{"formula": "ZnO (zinc oxide)", "case": "bromine substitutional on oxygen (BrO), charge state +1, free-carrier scattering neglected, defect concentration 1 × 10²⁰ cm⁻³, directionally averaged", "xc": "r2SCAN + T-matrix and Boltzmann transport", "remark": "this method missed its lab check on dopants that give free carriers; the defect's scattering is probably a little low", "lattice thermal conductivity (LTC) at T = 200 K [W/m·K]": 44.0, "lattice thermal conductivity (LTC) at T = 400 K [W/m·K]": 22.9, "lattice thermal conductivity (LTC) at T = 600 K [W/m·K]": 15.3}
{"formula": "zinc-blende Ge0.5Si0.5", "sg": "F-43m", "case": "iron at an interstitial site (Fe_i), modeled as ordered, net defect charge +1 e, 2S = 3, defects at 1 × 10²⁶ m⁻³, scattering by free carriers omitted", "xc": "r2SCAN + T-matrix and Boltzmann transport", "remark": "this method missed its lab check on dopants that give free carriers; leaves out scattering by the defect's spin or reorientation; rough, as its electronic state depends on the k-points; the real, disordered material conducts heat much less well", "lattice thermal conductivity (LTC) at T = 200 K [W/m·K]": 78.2, "lattice thermal conductivity (LTC) at T = 400 K [W/m·K]": 44.6, "lattice thermal conductivity (LTC) at T = 600 K [W/m·K]": 33.1}
{"formula": "zinc-blende BAs", "case": "chlorine substitutional on arsenic (ClAs), charge +2, defect conc. 1E20 cm-3, w/o free-carrier scattering", "xc": "HSE06 (partly with r2SCAN force constants) + T-matrix and Boltzmann transport", "remark": "the same calculation in r2SCAN missed its lab check on dopants that give free carriers; from a small supercell, whose images affect the defect strongly; rough, as an atom is too loosely held to be harmonic", "lattice thermal conductivity (LTC) at T = 200 K [W/m·K]": 115, "lattice thermal conductivity (LTC) at T = 400 K [W/m·K]": 89.3, "lattice thermal conductivity (LTC) at T = 600 K [W/m·K]": 77.1}
{"formula": "alpha-Ga2O3", "case": "nickel substitutional on gallium (NiGa), orientation-averaged, defect charge -1, spin moment 2 μ_B, concentration 1·10²⁰ cm⁻³, neglecting scattering by free electrons and holes", "xc": "r2SCAN + T-matrix and Boltzmann transport", "remark": "this method missed its lab check on dopants that give free carriers; the defect's scattering is probably a little low; leaves out scattering by the defect's spin or reorientation", "lattice thermal conductivity (LTC) at T = 200 K [W/m·K]": 27.5, "lattice thermal conductivity (LTC) at T = 400 K [W/m·K]": 11.6, "lattice thermal conductivity (LTC) at T = 600 K [W/m·K]": 7.47}